Computed values

Crystal & System & Theory & Remark & Result \\
\hline
gaseous Mo(NtBu)Me & name: (tert-butylimido)(methyl)molybdenum & ωB97X-D3(BJ) & - & Hirshfeld charge on the Mo atom 0.48 e; Hirshfeld charge on the tert-butylimido ligand -0.23 e; Hirshfeld charge on the methyl ligand -0.26 e; Hirshfeld spin population on the Mo atom 3.00; Hirshfeld spin population on the tert-butylimido ligand -0.06; Hirshfeld spin population on the methyl ligand 0.07 \\
gaseous MoCp⁻ & septet, anion of: (cyclopentadienyl)molybdenum & ωB97X-D3(BJ) & - & Hirshfeld charge on the Mo atom -0.41 e; Hirshfeld charge on the cyclopentadienyl ligand -0.59 e; Hirshfeld spin population on the Mo atom 5.53; Hirshfeld spin population on the cyclopentadienyl ligand 0.47 \\
gaseous MoBr5 & name: molybdenum pentabromide & ωB97X-D3(BJ) & - & Hirshfeld charge on the Mo atom 0.52 e; least positive Hirshfeld charge on one Br atom -0.13 e; most positive Hirshfeld charge on one Br atom 0.01 e; Hirshfeld spin population on the Mo atom 0.85; lowest Hirshfeld spin population on one Br atom -0.01; highest Hirshfeld spin population on one Br atom 0.04 \\
gaseous MoCp(CO)3⁺ & singlet, cation of: tricarbonyl(cyclopentadienyl)molybdenum & ωB97X-D3(BJ) & - & Hirshfeld charge on the Mo atom 0.49 e; Hirshfeld charge on the cyclopentadienyl ligand 0.29 e; least positive Hirshfeld charge on one carbonyl ligand 0.05 e; most positive Hirshfeld charge on one carbonyl ligand 0.08 e \\
gaseous MoCl5(OMe2) & name: pentachloro(dimethyl ether)molybdenum & ωB97X-D3(BJ) & - & Hirshfeld charge on the Mo atom 0.66 e; least positive Hirshfeld charge on one Cl atom -0.21 e; most positive Hirshfeld charge on one Cl atom -0.12 e; Hirshfeld charge on the dimethyl ether ligand 0.17 e; Hirshfeld spin population on the Mo atom 0.79; lowest Hirshfeld spin population on one Cl atom -0.01 \\
gaseous MoO2(NMe2)⁺ & singlet, cation of: (dimethylamido)dioxomolybdenum & ωB97X-D3(BJ) & - & Hirshfeld charge on the Mo atom 1.22 e; Hirshfeld charge on each O atom -0.25 e; Hirshfeld charge on the dimethylamido ligand 0.29 e \\
gaseous Mo(CO)(CNMe) & name: carbonyl(methyl isocyanide)molybdenum & ωB97X-D3(BJ) & a ground state's spin is unsure & Hirshfeld charge on the Mo atom 0.35 e; Hirshfeld charge on the carbonyl ligand -0.31 e; Hirshfeld charge on the methyl isocyanide ligand -0.05 e; Hirshfeld spin population on the Mo atom 1.91; Hirshfeld spin population on the carbonyl ligand -0.03; Hirshfeld spin population on the methyl isocyanide ligand 0.12 \\
gaseous MoFCl & name: chlorofluoromolybdenum & ωB97X-D3(BJ) & - & Hirshfeld charge on the Mo atom 0.56 e; Hirshfeld charge on the F atom -0.30 e; Hirshfeld charge on the Cl atom -0.26 e; Hirshfeld spin population on the Mo atom 3.77; Hirshfeld spin population on the F atom 0.10; Hirshfeld spin population on the Cl atom 0.13 \\
gaseous MoCl(CO)4⁺ & singlet, cation of: tetracarbonylchloromolybdenum & ωB97X-D3(BJ) & a ground state's spin is unsure & Hirshfeld charge on the Mo atom 0.58 e; Hirshfeld charge on the Cl atom -0.08 e; least positive Hirshfeld charge on one carbonyl ligand 0.12 e; most positive Hirshfeld charge on one carbonyl ligand 0.14 e \\
gaseous MoO2ClI⁻ & doublet, anion of: chloroiododioxomolybdenum & ωB97X-D3(BJ) & - & Hirshfeld charge on the Mo atom 0.60 e; Hirshfeld charge on each O atom -0.45 e; Hirshfeld charge on the Cl atom -0.36 e; Hirshfeld charge on the I atom -0.35 e; Hirshfeld spin population on the Mo atom 0.78; Hirshfeld spin population on each O atom 0.03 \\
gaseous MoCpCl2⁻ & triplet, anion of: dichloro(cyclopentadienyl)molybdenum & ωB97X-D3(BJ) & - & Hirshfeld charge on the Mo atom 0.29 e; Hirshfeld charge on the cyclopentadienyl ligand -0.43 e; least positive Hirshfeld charge on one Cl atom -0.44 e; most positive Hirshfeld charge on one Cl atom -0.42 e; Hirshfeld spin population on the Mo atom 1.59; Hirshfeld spin population on the cyclopentadienyl ligand 0.20 \\
gaseous MoO2Cl2(SMe2)⁻ & doublet, anion of: dichloro(dimethyl sulfide)dioxomolybdenum & ωB97X-D3(BJ) & - & Hirshfeld charge on the Mo atom 0.60 e; Hirshfeld charge on each O atom -0.47 e; least positive Hirshfeld charge on one Cl atom -0.39 e; most positive Hirshfeld charge on one Cl atom -0.38 e; Hirshfeld charge on the dimethyl sulfide ligand 0.09 e; Hirshfeld spin population on the Mo atom 0.74 \\
gaseous MoOCl(NH2) & name: amidochlorooxomolybdenum & ωB97X-D3(BJ) & a ground state's spin is unsure & Hirshfeld charge on the Mo atom 0.73 e; Hirshfeld charge on the O atom -0.34 e; Hirshfeld charge on the Cl atom -0.27 e; Hirshfeld charge on the amido ligand -0.12 e; Hirshfeld spin population on the Mo atom 1.82; Hirshfeld spin population on the O atom -0.03 \\
gaseous MoCp2(OH)2 & name: bis(cyclopentadienyl)dihydroxomolybdenum & ωB97X-D3(BJ) & - & Hirshfeld charge on the Mo atom 0.60 e; Hirshfeld charge on each cyclopentadienyl ligand -0.01 e; least positive Hirshfeld charge on one hydroxo ligand -0.30 e; most positive Hirshfeld charge on one hydroxo ligand -0.29 e \\
gaseous Mo(allyl)2⁻ & quartet, anion of: bis(allyl)molybdenum & ωB97X-D3(BJ) & a ground state's spin is unsure & Hirshfeld charge on the Mo atom 0.24 e; Hirshfeld charge on each allyl ligand -0.62 e; Hirshfeld spin population on the Mo atom 2.71; Hirshfeld spin population on each allyl ligand 0.15 \\
gaseous MoO(NMe2) & name: (dimethylamido)oxomolybdenum & ωB97X-D3(BJ) & - & Hirshfeld charge on the Mo atom 0.51 e; Hirshfeld charge on the O atom -0.41 e; Hirshfeld charge on the dimethylamido ligand -0.10 e; Hirshfeld spin population on the Mo atom 2.84; Hirshfeld spin population on the O atom 0.06; Hirshfeld spin population on the dimethylamido ligand 0.10 \\
gaseous Mo(iPrCp)2H2 & name: dihydridobis(isopropylcyclopentadienyl)molybdenum & ωB97X-D3(BJ) & - & Hirshfeld charge on the Mo atom 0.35 e; Hirshfeld charge on each isopropylcyclopentadienyl ligand -0.07 e; least positive Hirshfeld charge on one lone H on the central Mo -0.11 e; most positive Hirshfeld charge on one lone H on the central Mo -0.09 e \\
gaseous MoF4(NH2)⁺ & singlet, cation of: amidotetrafluoromolybdenum & ωB97X-D3(BJ) & - & Hirshfeld charge on the Mo atom 1.27 e; Hirshfeld charge on each F atom -0.11 e; Hirshfeld charge on the amido ligand 0.18 e \\
gaseous Mo(CO)4(NMe3) & name: tetracarbonyl(trimethylamine)molybdenum & ωB97X-D3(BJ) & - & Hirshfeld charge on the Mo atom 0.26 e; least positive Hirshfeld charge on one carbonyl ligand -0.18 e; most positive Hirshfeld charge on one carbonyl ligand -0.09 e; Hirshfeld charge on the trimethylamine ligand 0.26 e \\
gaseous MoO2Cl2(py) & name: dichlorodioxo(pyridine)molybdenum & ωB97X-D3(BJ) & - & Hirshfeld charge on the Mo atom 0.84 e; Hirshfeld charge on each O atom -0.32 e; least positive Hirshfeld charge on one Cl atom -0.25 e; most positive Hirshfeld charge on one Cl atom -0.22 e; Hirshfeld charge on the pyridine ligand 0.28 e \\
gaseous Mo(NH2)⁺ & quintet, cation of: amidomolybdenum & ωB97X-D3(BJ) & - & Hirshfeld charge on the Mo atom 0.90 e; Hirshfeld charge on the amido ligand 0.10 e; Hirshfeld spin population on the Mo atom 4.05; Hirshfeld spin population on the amido ligand -0.05 \\
gaseous Mo(NtBu)2(NMe2) & name: bis(tert-butylimido)(dimethylamido)molybdenum & ωB97X-D3(BJ) & - & Hirshfeld charge on the Mo atom 0.62 e; Hirshfeld charge on each tert-butylimido ligand -0.26 e; Hirshfeld charge on the dimethylamido ligand -0.10 e; Hirshfeld spin population on the Mo atom 0.98; Hirshfeld spin population on each tert-butylimido ligand 0.00; Hirshfeld spin population on the dimethylamido ligand 0.01 \\
gaseous MoBr2(CO)2 & name: dibromodicarbonylmolybdenum & ωB97X-D3(BJ) & - & Hirshfeld charge on the Mo atom 0.46 e; Hirshfeld charge on each Br atom -0.20 e; Hirshfeld charge on each carbonyl ligand -0.03 e; Hirshfeld spin population on the Mo atom 1.26; Hirshfeld spin population on each Br atom 0.18; Hirshfeld spin population on each carbonyl ligand 0.18 \\
gaseous MoCp(OH)2⁺ & singlet, cation of: (cyclopentadienyl)dihydroxomolybdenum & ωB97X-D3(BJ) & a ground state's spin is unsure & Hirshfeld charge on the Mo atom 0.78 e; Hirshfeld charge on the cyclopentadienyl ligand 0.32 e; Hirshfeld charge on each hydroxo ligand -0.05 e \\
gaseous MoCl2(PMe3)2⁺ & quartet, cation of: dichlorobis(trimethylphosphine)molybdenum & ωB97X-D3(BJ) & a ground state's spin is unsure & Hirshfeld charge on the Mo atom 0.48 e; Hirshfeld charge on each Cl atom -0.25 e; Hirshfeld charge on each trimethylphosphine ligand 0.51 e; Hirshfeld spin population on the Mo atom 2.38; Hirshfeld spin population on each Cl atom 0.19; Hirshfeld spin population on each trimethylphosphine ligand 0.12 \\
gaseous MoF3Cl⁻ & quartet, anion of: chlorotrifluoromolybdenum & ωB97X-D3(BJ) & - & Hirshfeld charge on the Mo atom 0.53 e; Hirshfeld charge on each F atom -0.37 e; Hirshfeld charge on the Cl atom -0.42 e; Hirshfeld spin population on the Mo atom 2.70; Hirshfeld spin population on each F atom 0.07; Hirshfeld spin population on the Cl atom 0.08 \\
gaseous MoOCl & name: chlorooxomolybdenum & ωB97X-D3(BJ) & - & Hirshfeld charge on the Mo atom 0.60 e; Hirshfeld charge on the O atom -0.34 e; Hirshfeld charge on the Cl atom -0.26 e; Hirshfeld spin population on the Mo atom 2.92; Hirshfeld spin population on the O atom 0.01; Hirshfeld spin population on the Cl atom 0.07 \\
gaseous MoCp(NH2)2 & name: diamido(cyclopentadienyl)molybdenum & ωB97X-D3(BJ) & a ground state's spin is unsure & Hirshfeld charge on the Mo atom 0.53 e; Hirshfeld charge on the cyclopentadienyl ligand -0.08 e; Hirshfeld charge on each amido ligand -0.22 e; Hirshfeld spin population on the Mo atom 2.43; Hirshfeld spin population on the cyclopentadienyl ligand 0.23; Hirshfeld spin population on each amido ligand 0.17 \\
gaseous Mo(O2CH)⁺ & quintet, cation of: (formato)molybdenum & ωB97X-D3(BJ) & - & Hirshfeld charge on the Mo atom 1.02 e; Hirshfeld charge on the formato ligand -0.02 e; Hirshfeld spin population on the Mo atom 3.84; Hirshfeld spin population on the formato ligand 0.17 \\
gaseous MoO2F2⁻ & doublet, anion of: difluorodioxomolybdenum & ωB97X-D3(BJ) & - & Hirshfeld charge on the Mo atom 0.73 e; Hirshfeld charge on each O atom -0.49 e; Hirshfeld charge on each F atom -0.37 e; Hirshfeld spin population on the Mo atom 0.83; Hirshfeld spin population on each O atom 0.02; Hirshfeld spin population on each F atom 0.06 \\
gaseous Mo(C2H4)(CO)⁺ & sextet, cation of: carbonyl(ethylene)molybdenum & ωB97X-D3(BJ) & a ground state's spin is unsure & Hirshfeld charge on the Mo atom 0.57 e; Hirshfeld charge on the ethylene ligand 0.26 e; Hirshfeld charge on the carbonyl ligand 0.17 e; Hirshfeld spin population on the Mo atom 4.55; Hirshfeld spin population on the ethylene ligand 0.21; Hirshfeld spin population on the carbonyl ligand 0.24 \\
gaseous MoCl6⁻ & doublet, anion of: molybdenum hexachloride & ωB97X-D3(BJ) & - & Hirshfeld charge on the Mo atom 0.61 e; least positive Hirshfeld charge on one Cl atom -0.29 e; most positive Hirshfeld charge on one Cl atom -0.26 e; Hirshfeld spin population on the Mo atom 0.80; lowest Hirshfeld spin population on one Cl atom 0.02; highest Hirshfeld spin population on one Cl atom 0.05 \\